Relaxed structures from a DFT study of In on Zn's site at the Zn core of the 30° Shockley partial in ZnSe (F-43m)

They can include metastable forms and reference structures, such as a clean host or a free molecule. Learned potentials proposed many of the starting structures, and made any amorphous part.

The defect in the dipole's cell (InSe288Zn287, charge +1), relaxed in r2SCAN:
576
Lattice="21.4935 -19.6491 0.9503 20.2659 19.6491 -1.1305 0 0 16.0278" pbc="T T T"
Se 11.01 9.381 -0.542
Zn 27.235 10.258 -0.516
Se 27.235 12.687 -0.477
Se 15.691 6.115 -0.384
Se 22.661 6.13 -0.356
Zn 18.004 6.928 -0.35
Zn 24.954 6.97 -0.418
Se 17.99 9.384 -0.378
Se 24.937 9.409 -0.43
Zn 13.337 10.175 -0.436
Zn 20.304 10.208 -0.376
Se 13.365 12.647 -0.424
Zn 15.694 13.456 -0.355
Zn 22.632 13.496 -0.38
Zn 22.719 3.685 -0.28
Se 20.318 12.662 -0.348
Se 22.673 15.947 -0.305
Zn 18.085 16.756 -0.255
Zn 13.707 0.407 -0.065
Zn 20.59 0.406 -0.1
Zn 27.487 0.472 -0.115
Se 16.154 -3.693 0.135
Zn 18.444 -2.868 0.073
Zn 25.425 -2.885 0.108
Se 30.206 -3.623 0.215
Se 13.916 -6.969 0.331
Zn 30.189 -6.128 0.316
Zn 11.545 -2.88 0.285
Zn 9.29 -6.167 0.537
Se 9.276 -3.745 0.602
Zn 32.56 -2.926 0.585
Se 37.243 -3.727 0.68
Zn 4.725 -2.856 0.762
Se 39.716 -0.432 0.828
Se 4.837 -0.403 0.899
Se 32.789 -0.431 0.906
Zn 37.442 0.413 0.89
Zn 9.398 0.328 0.993
Zn 2.559 0.431 0.978
Se 37.591 2.862 1.075
Zn 5.123 3.683 1.203
Zn 33.088 3.799 1.221
Se 33.068 6.212 1.278
Zn 30.75 0.666 1.379
Se 9.816 2.777 1.36
Zn 7.519 6.905 1.399
Se 30.761 3.03 1.456
Se 12.166 6.052 1.529
Zn 28.411 7.028 1.459
Se 28.407 9.451 1.471
Zn 26.083 13.501 1.541
Zn 12.177 3.553 1.576
Se 26.13 6.158 1.582
Zn 14.484 6.886 1.608
Zn 21.487 6.944 1.647
Se 14.497 9.359 1.574
Se 21.466 9.393 1.625
Zn 16.817 10.18 1.624
Zn 23.772 10.224 1.58
Se 16.844 12.645 1.648
Se 23.774 12.667 1.613
Se 16.949 2.849 1.714
Se 23.892 2.854 1.731
Zn 19.248 3.669 1.735
Zn 26.152 3.724 1.653
Se 19.185 6.12 1.658
Zn 19.166 13.472 1.662
Se 19.219 15.93 1.739
Zn 21.543 16.774 1.713
Se 14.865 -0.43 1.946
Se 21.774 -0.422 1.914
Se 28.708 -0.41 1.897
Zn 17.138 0.402 1.901
Zn 24.055 0.41 1.892
Se 24.26 -16.766 2.117
Zn 19.649 -15.945 2.146
Se 19.624 -3.684 2.084
Se 26.639 -3.675 2.134
Zn 14.973 -2.876 2.13
Zn 21.924 -2.873 2.072
Se 19.707 -13.494 2.214
Se 26.664 -13.502 2.229
Zn 22.029 -12.671 2.193
Se 22.045 -10.215 2.211
Zn 17.417 -9.392 2.249
Zn 24.366 -9.408 2.225
Se 17.383 -6.949 2.224
Se 24.356 -6.944 2.185
Zn 26.676 -6.15 2.229
Zn 19.689 -6.134 2.174
Zn 28.963 -2.898 2.176
Zn 15.127 -12.644 2.299
Se 29.022 -10.258 2.314
Se 15.105 -10.212 2.331
Se 31.356 -6.951 2.342
Zn 12.748 -6.145 2.336
Se 12.699 -3.72 2.286
Zn 31.34 -9.44 2.396
Zn 10.46 -9.397 2.482
Se 10.445 -6.972 2.527
Zn 33.693 -6.185 2.52
Se 33.74 -3.704 2.594
Zn 8.139 -2.873 2.618
Se 5.83 -3.714 2.747
Zn 36.094 -2.906 2.683
Zn 40.872 0.419 2.842
Se 8.244 -0.495 2.894
Se 36.247 -0.439 2.87
Zn 6.022 0.392 2.925
Zn 33.999 0.455 2.931
Se 1.395 -0.415 2.967
Zn 36.481 3.713 3.09
Se 6.275 2.847 3.209
Se 34.155 2.885 3.201
Zn 31.91 7.021 3.3
Zn 8.67 3.522 3.385
Se 8.677 6.039 3.405
Se 29.59 6.23 3.448
Zn 29.553 3.821 3.473
Zn 10.992 6.885 3.511
Se 11.007 9.372 3.462
Zn 27.236 10.251 3.487
Se 27.233 12.681 3.528
Se 13.424 2.808 3.62
Se 15.687 6.102 3.62
Zn 24.953 6.973 3.589
Se 17.99 9.378 3.628
Se 24.936 9.411 3.577
Zn 13.331 10.179 3.566
Zn 20.303 10.204 3.631
Se 13.358 12.655 3.577
Zn 15.689 13.459 3.65
Zn 22.632 13.493 3.627
Se 27.33 2.888 3.657
Zn 15.728 3.641 3.692
Zn 22.717 3.684 3.727
Se 22.661 6.13 3.651
Zn 18 6.921 3.655
Se 20.318 12.658 3.658
Se 22.673 15.943 3.702
Zn 18.08 16.758 3.749
Se 20.431 2.851 3.75
Se 11.409 -0.522 3.906
Se 18.311 -0.421 3.918
Se 25.238 -0.427 3.912
Zn 13.634 0.348 3.927
Zn 20.595 0.405 3.901
Zn 27.484 0.461 3.874
Se 20.778 -16.777 4.141
Zn 23.11 -15.945 4.122
Se 16.15 -3.69 4.14
Se 23.116 -3.684 4.09
Zn 18.442 -2.869 4.078
Zn 25.425 -2.884 4.116
Se 23.176 -13.488 4.194
Zn 18.568 -12.667 4.225
Zn 25.507 -12.68 4.225
Se 18.569 -10.219 4.248
Se 25.531 -10.214 4.234
Zn 20.884 -9.402 4.214
Se 20.861 -6.948 4.181
Se 27.866 -6.939 4.248
Zn 16.212 -6.132 4.228
Zn 23.174 -6.143 4.181
Se 30.207 -3.623 4.229
Se 16.248 -13.494 4.291
Zn 13.943 -9.397 4.342
Zn 27.86 -9.418 4.298
Se 13.913 -6.964 4.332
Zn 30.189 -6.126 4.325
Zn 11.551 -2.874 4.325
Se 11.627 -10.205 4.469
Zn 9.281 -6.155 4.55
Se 9.264 -3.739 4.612
Zn 32.559 -2.915 4.595
Se 37.237 -3.724 4.682
Zn 4.724 -2.861 4.772
Se 39.7 -0.428 4.831
Se 4.822 -0.408 4.911
Se 32.773 -0.422 4.909
Zn 37.417 0.411 4.889
Zn 2.551 0.433 4.978
Se 37.587 2.86 5.081
Zn 5.112 3.688 5.197
Zn 33.083 3.789 5.226
Se 33.065 6.205 5.286
Zn 30.737 0.666 5.426
Se 9.903 2.78 5.445
Zn 7.513 6.92 5.372
Se 30.752 3.031 5.459
Se 12.187 6.098 5.535
Zn 28.41 7.026 5.463
Se 28.406 9.449 5.477
Zn 26.088 13.509 5.544
Zn 12.211 3.625 5.582
Se 26.128 6.158 5.587
Zn 14.506 6.906 5.611
Se 14.505 9.374 5.576
Se 21.467 9.394 5.633
Zn 16.824 10.187 5.628
Zn 23.773 10.227 5.588
Se 16.848 12.649 5.649
Se 23.779 12.672 5.621
Se 16.943 2.848 5.717
Se 23.89 2.855 5.736
Zn 19.244 3.667 5.74
Zn 26.151 3.725 5.653
Se 19.182 6.12 5.665
Zn 21.486 6.944 5.653
Zn 19.169 13.475 5.666
Se 19.222 15.932 5.74
Zn 21.544 16.776 5.717
Zn 10.298 0.321 5.821
Se 14.852 -0.431 5.947
Se 21.766 -0.424 5.918
Se 28.692 -0.416 5.899
Zn 17.129 0.401 5.902
Zn 24.043 0.411 5.891
Se 24.255 -16.765 6.122
Se 19.621 -3.686 6.09
Se 26.636 -3.677 6.144
Zn 14.98 -2.872 6.142
Zn 21.921 -2.875 6.077
Zn 19.645 -15.946 6.152
Se 19.705 -13.496 6.221
Se 26.661 -13.498 6.228
Zn 22.029 -12.673 6.202
Se 22.044 -10.217 6.218
Zn 24.366 -9.41 6.234
Se 17.381 -6.951 6.229
Se 24.355 -6.946 6.194
Zn 26.675 -6.153 6.24
Zn 19.687 -6.136 6.18
Zn 28.959 -2.898 6.189
Zn 15.122 -12.645 6.305
Se 15.102 -10.212 6.336
Se 29.02 -10.249 6.31
Zn 17.414 -9.394 6.255
Se 31.357 -6.952 6.349
Zn 12.751 -6.162 6.349
Se 12.711 -3.736 6.3
Zn 31.343 -9.441 6.401
Zn 10.459 -9.403 6.489
Se 10.445 -6.979 6.529
Zn 33.692 -6.178 6.526
Se 33.735 -3.696 6.604
Zn 8.157 -2.869 6.646
Zn 36.091 -2.904 6.688
Se 5.843 -3.702 6.755
Zn 40.878 0.419 6.837
Se 8.211 -0.441 6.863
Se 36.229 -0.436 6.877
Zn 5.978 0.458 6.912
Se 1.401 -0.414 6.972
Zn 33.975 0.456 6.951
Zn 36.474 3.713 7.095
Se 6.28 2.891 7.205
Se 34.147 2.886 7.212
Zn 31.909 7.017 7.308
Zn 8.669 3.648 7.368
Se 8.668 6.117 7.398
Zn 29.548 3.82 7.472
Se 29.586 6.231 7.453
Zn 11.004 6.897 7.525
Se 11.011 9.382 7.472
Zn 27.234 10.259 7.489
Se 27.235 12.688 7.533
Se 13.445 2.838 7.627
Se 15.692 6.114 7.63
Zn 24.953 6.97 7.597
Se 17.991 9.384 7.636
Se 24.936 9.41 7.584
Zn 13.336 10.178 7.572
Zn 20.304 10.208 7.639
Se 13.366 12.651 7.576
Zn 22.632 13.496 7.633
Se 27.322 2.893 7.66
Zn 15.752 3.657 7.705
Zn 22.719 3.684 7.734
Se 22.661 6.129 7.658
Zn 18.005 6.927 7.664
Se 20.318 12.661 7.665
Zn 15.695 13.456 7.654
Se 22.673 15.947 7.708
Zn 27.456 0.47 7.846
Se 20.431 2.852 7.756
Zn 18.087 16.756 7.752
Se 18.304 -0.422 7.92
Se 25.215 -0.429 7.912
Zn 13.708 0.407 7.949
Zn 20.586 0.405 7.904
Se 11.463 -0.467 7.967
Se 20.78 -16.777 8.145
Zn 23.112 -15.945 8.131
Se 16.153 -3.694 8.148
Se 23.11 -3.687 8.096
Zn 18.443 -2.869 8.085
Zn 25.417 -2.885 8.121
Se 23.179 -13.489 8.202
Zn 18.564 -12.668 8.232
Zn 25.513 -12.686 8.234
Se 25.533 -10.22 8.242
Zn 20.882 -9.404 8.221
Se 20.858 -6.95 8.187
Zn 16.213 -6.136 8.235
Zn 23.171 -6.145 8.187
Se 30.208 -3.624 8.237
Se 16.245 -13.494 8.297
Se 18.566 -10.22 8.254
Zn 27.865 -9.431 8.308
Se 13.915 -6.971 8.345
Se 27.868 -6.948 8.256
Zn 30.19 -6.127 8.331
Zn 11.545 -2.88 8.299
Zn 13.942 -9.402 8.352
Se 11.625 -10.207 8.478
Zn 9.29 -6.166 8.55
Se 9.275 -3.745 8.616
Zn 32.557 -2.889 8.605
Se 37.247 -3.728 8.679
Zn 4.725 -2.856 8.775
Se 39.72 -0.431 8.827
Se 4.837 -0.403 8.912
Se 32.734 -0.403 8.938
Zn 37.446 0.414 8.867
Zn 9.397 0.328 9.008
Zn 2.559 0.431 8.989
Se 37.59 2.861 9.081
Zn 5.123 3.683 9.217
Zn 33.067 3.782 9.238
Se 33.066 6.201 9.294
Se 9.816 2.777 9.375
Zn 7.519 6.905 9.412
Se 30.733 3.047 9.467
Se 12.166 6.051 9.543
Zn 28.4 7.044 9.456
Se 28.403 9.464 9.48
Zn 12.178 3.552 9.59
Se 26.128 6.154 9.596
Zn 14.484 6.886 9.621
Se 14.497 9.36 9.584
Se 21.467 9.393 9.64
Zn 16.817 10.181 9.637
Zn 23.772 10.224 9.595
Se 23.774 12.667 9.627
Zn 26.083 13.501 9.553
Zn 30.731 0.671 9.733
Se 16.95 2.849 9.728
Se 23.894 2.858 9.746
Zn 19.249 3.668 9.75
Zn 26.162 3.717 9.673
Se 19.185 6.12 9.673
Zn 21.488 6.944 9.662
Se 16.844 12.646 9.659
Zn 19.165 13.473 9.674
Se 19.218 15.931 9.75
Zn 21.542 16.774 9.725
Se 21.754 -0.426 9.923
Se 28.612 -0.433 9.877
Zn 17.14 0.402 9.915
Zn 24.027 0.414 9.891
Se 14.866 -0.429 9.96
Se 24.261 -16.766 10.13
Se 19.618 -3.688 10.098
Se 26.625 -3.686 10.15
Zn 14.973 -2.875 10.143
Zn 21.918 -2.876 10.085
Zn 19.647 -15.946 10.155
Se 19.705 -13.496 10.226
Se 26.665 -13.502 10.243
Zn 22.028 -12.674 10.207
Se 22.042 -10.218 10.224
Zn 24.364 -9.413 10.239
Se 17.38 -6.952 10.237
Se 24.351 -6.95 10.199
Zn 26.671 -6.159 10.243
Zn 19.686 -6.138 10.187
Zn 28.945 -2.904 10.186
Zn 15.121 -12.649 10.313
Se 29.022 -10.258 10.327
Se 15.103 -10.216 10.345
Zn 17.414 -9.395 10.263
Zn 12.748 -6.144 10.35
Se 12.699 -3.718 10.299
Zn 31.341 -9.441 10.41
Se 31.359 -6.952 10.355
Zn 10.459 -9.393 10.495
Se 10.445 -6.968 10.54
Zn 33.7 -6.195 10.523
Se 33.76 -3.718 10.585
Zn 8.138 -2.872 10.632
Zn 36.114 -2.913 10.689
Se 5.83 -3.714 10.761
Zn 40.872 0.419 10.846
Se 8.242 -0.494 10.909
Se 36.31 -0.451 10.864
Zn 6.02 0.391 10.94
Zn 34.063 0.403 10.909
Se 1.396 -0.415 10.977
Zn 36.477 3.705 11.098
Se 6.274 2.846 11.223
Se 34.156 2.854 11.205
Zn 31.914 7.03 11.308
Zn 8.669 3.521 11.399
Se 8.676 6.038 11.419
Zn 29.559 3.894 11.476
Se 29.578 6.286 11.456
Zn 10.992 6.883 11.525
Se 11.007 9.37 11.476
Zn 27.236 10.255 11.501
Se 27.233 12.684 11.543
Se 13.425 2.808 11.634
Se 15.687 6.103 11.634
Zn 24.955 6.971 11.603
Se 17.989 9.38 11.642
Se 24.936 9.41 11.592
Zn 13.332 10.173 11.578
Zn 20.302 10.205 11.645
Se 13.361 12.647 11.587
Zn 22.631 13.493 11.641
Se 27.351 2.876 11.67
Zn 15.729 3.641 11.706
Zn 22.719 3.684 11.742
Se 22.663 6.129 11.666
Zn 18 6.922 11.669
Se 20.316 12.66 11.673
Zn 15.691 13.455 11.664
Se 22.67 15.944 11.717
Se 20.433 2.851 11.766
Zn 18.084 16.757 11.763
Se 11.411 -0.521 11.919
Se 18.31 -0.421 11.934
Se 25.172 -0.441 11.923
Zn 13.636 0.347 11.942
Zn 20.593 0.405 11.92
Zn 27.401 0.426 11.871
Zn 23.11 -15.946 12.135
Se 23.104 -3.693 12.104
Zn 18.442 -2.869 12.093
Zn 25.411 -2.896 12.131
Se 20.777 -16.777 12.151
Se 23.176 -13.489 12.207
Zn 18.567 -12.671 12.238
Zn 25.507 -12.68 12.238
Se 25.532 -10.215 12.248
Zn 20.882 -9.406 12.228
Se 20.856 -6.953 12.194
Zn 23.169 -6.151 12.195
Zn 16.213 -6.131 12.242
Se 16.15 -3.689 12.154
Se 30.222 -3.613 12.236
Se 16.248 -13.5 12.303
Se 18.567 -10.222 12.261
Zn 27.862 -9.419 12.311
Se 13.915 -6.961 12.346
Se 27.869 -6.939 12.262
Zn 30.194 -6.126 12.337
Zn 11.552 -2.873 12.338
Zn 13.946 -9.392 12.355
Se 11.63 -10.196 12.482
Zn 9.281 -6.153 12.563
Se 9.264 -3.736 12.626
Zn 32.602 -2.977 12.6
In 30.697 0.649 12.618
Se 37.242 -3.728 12.697
Zn 4.723 -2.862 12.786
Se 39.719 -0.431 12.845
Se 4.819 -0.409 12.925
Zn 37.441 0.413 12.901
Se 32.998 -0.508 12.965
Zn 2.548 0.432 12.993
Se 37.589 2.861 13.092
Zn 5.11 3.687 13.211
Zn 33.112 3.803 13.217
Se 33.076 6.217 13.293
Zn 7.512 6.919 13.386
Se 9.903 2.78 13.459
Se 30.761 3.116 13.476
Se 12.187 6.097 13.549
Zn 28.403 7.039 13.486
Se 28.404 9.46 13.496
Zn 12.211 3.624 13.596
Se 26.129 6.153 13.602
Zn 14.506 6.906 13.626
Se 14.503 9.374 13.592
Se 21.467 9.394 13.646
Zn 16.823 10.188 13.643
Zn 23.773 10.228 13.602
Se 23.778 12.672 13.635
Zn 26.089 13.508 13.56
Se 16.944 2.849 13.731
Zn 26.162 3.717 13.656
Se 19.183 6.12 13.679
Zn 21.486 6.945 13.667
Se 16.846 12.65 13.667
Zn 19.167 13.475 13.682
Zn 21.542 16.777 13.734
Zn 10.298 0.32 13.833
Se 23.896 2.856 13.753
Zn 19.244 3.668 13.755
Se 19.219 15.933 13.759
Se 21.763 -0.424 13.941
Se 28.662 -0.418 13.902
Zn 17.13 0.402 13.919
Zn 24.038 0.414 13.926
Se 14.854 -0.43 13.963
Se 24.252 -16.765 14.136
Se 19.62 -3.686 14.105
Zn 21.92 -2.875 14.094
Zn 19.648 -15.947 14.164
Se 19.706 -13.496 14.235
Se 26.66 -13.498 14.242
Zn 22.03 -12.674 14.215
Se 22.044 -10.218 14.232
Zn 24.366 -9.412 14.248
Se 17.382 -6.949 14.243
Se 24.354 -6.949 14.207
Zn 19.688 -6.135 14.194
Se 26.634 -3.683 14.154
Zn 14.981 -2.871 14.157
Zn 28.954 -2.898 14.188
Zn 15.132 -12.638 14.316
Se 29.019 -10.25 14.324
Se 15.106 -10.207 14.349
Zn 17.418 -9.391 14.269
Zn 26.674 -6.157 14.253
Se 12.711 -3.735 14.314
Zn 31.342 -9.445 14.414
Se 31.357 -6.955 14.362
Zn 12.752 -6.16 14.363
Zn 10.46 -9.399 14.502
Se 10.446 -6.975 14.543
Zn 33.7 -6.208 14.544
Se 33.754 -3.731 14.627
Zn 8.156 -2.869 14.66
Zn 36.102 -2.911 14.708
Se 5.843 -3.703 14.769
Se 8.211 -0.441 14.876
Se 36.28 -0.442 14.901
Zn 40.876 0.419 14.861
Zn 5.977 0.458 14.926
Se 1.399 -0.414 14.991
Zn 34.048 0.482 15.016
Zn 36.491 3.719 15.111
Se 6.279 2.891 15.219
Se 34.159 2.905 15.22
Zn 31.915 7.02 15.317
Zn 8.669 3.648 15.381
Se 8.667 6.116 15.412
Zn 29.541 3.825 15.523
Se 29.591 6.234 15.469
Zn 11.003 6.897 15.539
Se 13.444 2.838 15.641
Se 27.325 2.891 15.678
Zn 15.752 3.657 15.719
Se 20.432 2.852 15.771
Se 18.307 -0.421 15.939
Se 25.243 -0.426 15.933
Se 11.462 -0.467 15.98
Zn 23.111 -15.946 16.146
Se 23.116 -3.683 16.11
Se 20.778 -16.777 16.161
Se 23.179 -13.489 16.216
Zn 18.571 -12.664 16.246
Zn 25.513 -12.686 16.249
Zn 20.885 -9.401 16.235
Se 20.861 -6.947 16.201
Zn 16.214 -6.135 16.249
Zn 23.174 -6.142 16.201
Se 16.252 -13.489 16.311
Se 18.57 -10.217 16.268
Se 25.533 -10.219 16.257
Zn 27.865 -9.431 16.323
Se 27.868 -6.948 16.27
Zn 13.944 -9.4 16.365
Se 11.627 -10.205 16.49
